DFT results

Task: estimate the transition-state theory on ωB97M-V//r2SCAN+rVV10 result for the reaction Ru(acac)2(CO)2 → Ru(acac)2(CO)* + CO (Ru(acac)2(CO)2 = bis(acetylacetonato)dicarbonylruthenium) at a full inhibitor layer of acetic acid (bound by AcOH + OH* → C2H3O2* + H2O; 3.4 per nm²), less one molecule per cell, on amorphous SiO2 with 4.1×10¹⁴ OH/cm² (at a gas pressure of 10 Pa, in a 1.45 nm² simulation cell) (remark: not checked against measurements; one patch of a glass that a learned potential made; the slab has a lower form; with estimated vibrations).
Answer: log10 of the surface reaction rate constant relative to the adsorbed state, k in s⁻¹, T = 250 °C -5.2